monoclinic Ni-Pd-In-Al compound NiPd7In2Al2(210) in Pm / RPBE (remark: on the Pd3Al2 side of (210), C next to Ni and Pd, O to Al and In) / RPBE dissociative adsorption energy of CO2 (adjacent fragments): -0.39 eV
monoclinic InZn20Ni30NaGe4(001) in C2/m / RPBE (remark: on the NaNi4Zn2In side of (001), C next to Na and Ni, O to Na, Ni and Zn) / RPBE dissociative adsorption energy of CO2 (adjacent fragments): -0.06 eV
monoclinic Ga2Zn10Ni8MgGe3(001) in Cm / RPBE (remark: on the MgNi2 side of (001), C next to Ni, O to Mg, Ni and Zn) / RPBE dissociative adsorption energy of CO2 (adjacent fragments): 0.08 eV
orthorhombic GaZn23Ni34NaGe5(001) in Cmmm / RPBE (remark: on the NaNi4Zn2Ge side of (001), C next to Na and Ni, O to Na, Ni and Zn) / RPBE dissociative adsorption energy of CO2 (adjacent fragments): -0.52 eV
LiV6Cu7 in C2/m, (001) surface / RPBE (remark: on (001), C next to Cu, O to Cu and Li) / RPBE dissociative adsorption energy of CO2 (adjacent fragments): 0.45 eV
orthorhombic Li-V-Cu compound LiV3Cu3(010) in Cmmm / RPBE (remark: on (010), C next to Cu, O to Cu and Li) / RPBE dissociative adsorption energy of CO2 (adjacent fragments): -0.25 eV
orthorhombic V-Ni-Cu compound V3Ni9Cu2(010) in Cmmm / RPBE (remark: on (010), C next to Ni, O to Cu and Ni) / RPBE dissociative adsorption energy of CO2 (adjacent fragments): 0.52 eV
tetragonal Ac2Pd6Si (actinium palladium silicide) in P4mm, (001) surface plane / RPBE (remark: on the AcPd side of (001), C next to Pd, O to Ac and Pd) / RPBE dissociative adsorption energy of CO2 (adjacent fragments): -1.19 eV
orthorhombic GaZn4Ni4LiGe2(001) in Imma / RPBE (remark: on the Zn side of (001), C next to Ni, O to Li and Zn) / RPBE dissociative adsorption energy of CO2 (adjacent fragments): -0.58 eV
rhombohedral Cu-Ga compound Cu2Ga(11-20) in R3m / RPBE (remark: on the Cu2Ga side of (11−20), C next to Cu, O to Cu and Ga) / RPBE dissociative adsorption energy of CO2 (adjacent fragments): 0.63 eV
monoclinic Ga3In8Pd2Ni26MgN8(001) in Pm / RPBE (remark: on the MgNi2In3 side of (001), C next to Ni, O to In, Mg and Ni) / RPBE dissociative adsorption energy of CO2 (adjacent fragments): -0.18 eV